Q: What does DFT-HSE06 give for interstitial O near the interface of SiO2 on the polar faces of Al0.25Ga0.75N (5.1 Å into the Al0.25Ga0.75N from interface 2, the N face, (000-1), of Al0.25Ga0.75N against SiO2, bonded to 2 Al + 2 Ga at charge +2, bonded to 3 Al at charge -2, Fermi level at the VBM of Al0.25Ga0.75N, against O2 molecules) (remark: one site in one model; not checked against measurements)?
A: The formation energy (charge 0) is 0.85 eV and the formation energy (charge -1) is 4.11 eV.

Q: What does HISS give for near-interfacial V_O in an amorphous La2O3/SiO2 bilayer, both layers amorphous (5.8 Å into the amorphous La2O3 from interface 2, at a site bonded to 3 La, Fermi level at the VBM of amorphous La2O3, against O2 molecules) (remark: one site in one model; a lower structure may be missing; not checked against measurements)?
A: The formation energy (charge +2) is -3.05 eV.